We ran TM on Ti3Rh2Ag (P4/mmm) (remark: doubtful) and found that its cell volume per atom is 15.5 Å^3/atom.